Simulation summary

## α-cristobalite SiO2(101) slab bearing 4.9 single silanols (≡Si-OH) per square nanometer of surface, band of the antisymmetric C-H stretch of CH3 bonded to O (4 modes per cell) at the reacting site after the step O-H* + Si(nPr)(OMe)3 → O-Si(nPr)(OMe)2* + MeOH, computational cell 1.6 nm² in area
rev-vdW-DF2 results
remark: not checked against measurements; the product may have lower forms
infrared band strength per cell for out-of-plane polarisation: 17 km/mol

## Ge(100)-(2×1) surface made up of H–Ge–Ge–OH dimers with all OH groups on one side of the row, band of the bend of GeH bonded to three Ge (6 modes per cell) at the reacting site before the step O-H* + HfCl4 → O-HfCl3* + HCl, computational cell 1.3 nm² in area
rev-vdW-DF2 results
remark: not checked against measurements
infrared band strength per cell for out-of-plane polarisation: 1.9 km/mol

## hydroxylated cubic bixbyite In2O3(111) at a bridging OH coverage of 3.4 per nm², band of the O-H stretch of OH bonded to Hf and In (one mode per cell) at the reacting site after the step O-H* + HfCl4 → O-HfCl3* + HCl, computational cell 1.8 nm² in area
r²SCAN+rVV10 results
remark: not checked against measurements; the product may have lower forms
infrared band strength per cell for out-of-plane polarisation: 2.7 km/mol

## (0001) face of beta-Si3N4 carrying 6.0 NH2 sites and 6.0 NH sites per nm², band of the bend of NH bonded to two Si (mixed with the antisymmetric Si-N stretch of NH bonded to two Si; the higher in wavenumber of 2 such; one mode per cell) at the reacting site after the step N-H* + MoF6 → N-MoF5* + HF, computational cell 1.5 nm² in area
rev-vdW-DF2 results
remark: not checked against measurements; the product may have lower forms
infrared band strength per cell for out-of-plane polarisation: 16 km/mol

## otherwise H-covered Si0.25Ge0.75(001)-2×1, band of the rock of GeH3 bonded to Si (mixed with the motion of the slab's own bonds; 4 modes per cell) at the reacting site after the step Ge2H6(g) → GeH3* + GeH3* (at the two atoms of one dimer (bare Si and bare Si)), 2.5 nm² cell
r²SCAN+rVV10 results
remark: not checked against measurements; this method's intensities are noisy on Si and Ge, and weak ones by twofold or more; the product may have lower forms
infrared band strength per cell for out-of-plane polarisation: 0.7 km/mol

## otherwise H-covered Si(001)-2×1, band of the Si-Si stretch of SiH3 bonded to Si (mixed with the motion of the slab's own bonds; 2 modes per cell) at the reacting site after the step Si2H6(g) → SiH3* + SiH3* (at the two atoms of one dimer (bare Si and bare Si)), 2.4 nm² cell
rev-vdW-DF2 results
remark: not checked against measurements; the product may have lower forms
infrared band strength per cell for out-of-plane polarisation: 0.1 km/mol

## hydroxylated (0001) surface of α-Al2O3 at a bridging OH coverage of 15.3 nm⁻², band of the bend of OH bonded to two Al (the 3rd highest in wavenumber of 3 such; 2 modes per cell) at the reacting site before the step O-H* + O-HfCl3* → (O)2HfCl2* + HCl (earlier: HfCl4 binds at O-H and loses Cl as HCl), computational cell 1.4 nm² in area
rev-vdW-DF2 results
remark: not checked against measurements; less sure, as it couples to atoms that were held
infrared band strength per cell for out-of-plane polarisation: 1.2 km/mol

## saturated AlN(10-10) with one Al–NH2 bond per topmost Al and one N–H bond per topmost N, band of the C-C stretch of CH3 bonded to C (mixed with the rock of CH3 bonded to C; one mode per cell) at the reacting site after the step N-H* + Hf(NEtMe)4 → N-Hf(NEtMe)3* + HNEtMe, computational cell 0.9 nm² in area
rev-vdW-DF2 results
remark: not checked against measurements; the product may have lower forms
infrared band strength per cell for out-of-plane polarisation: 0.0 km/mol

## clean Ru(0001), band of the rock of NH2 bonded to two Ru (one mode per cell) at the reacting site after the step NH3 → NH2* + H* (NH3 dissociates at a bond to H), computational cell 1.0 nm² in area
r²SCAN+rVV10 results
remark: not checked against measurements; the product may have lower forms
infrared band strength per cell for out-of-plane polarisation: 0.0 km/mol

## H-terminated 4H-SiC(11-20) (apart from the reaction site), band of the antisymmetric deformation of SiH3 bonded to C (the higher in wavenumber of 2 such; one mode per cell) at the reacting site after the step SiH4(g) → SiH3* + H* (at two bonded surface atoms (bare Si and bare C)), computational cell 1.1 nm² in area
rev-vdW-DF2 results
remark: not checked against measurements; the product may have lower forms
infrared band strength per cell for out-of-plane polarisation: 1.0 km/mol

## hydroxylated monoclinic HfO2(-111) with terminal and bridging OH densities of 2.3 and 2.3 nm⁻² respectively, band of the skeletal bend at Hf bonded to F and six O (mixed with the W-O stretch of O bonded to three Hf and W; the highest in wavenumber of 4 such; one mode per cell) at the reacting site after the step O-H* + WF6 → O-WF5* + HF, computational cell 1.3 nm² in area
DFT (PBEsol) results
remark: not checked against measurements; the product may have lower forms; rough, from few k-points
IR intensity per cell summed over both in-plane directions: 16 km/mol